Simulation summary

GaZn2MgBa (Imm2) by r²SCAN → Zn–Ga nearest-neighbor distance 2.61 angstrom, Mg–Ga nearest-neighbor distance 2.73 angstrom, Ba–Zn nearest-neighbor distance 3.51 angstrom
Ta2CuO6 (C2/m) by r2SCAN+U → cell volume per atom 12.1 A^3/atom
K2PbBr4 (Cmmm) by r2SCAN+rVV10 → calculated lowest direct energy gap with spin–orbit effects 3.35 eV
SnZnPt6Ba2 (C2/m) by r²SCAN → D(EF) 0.27 per eV per atom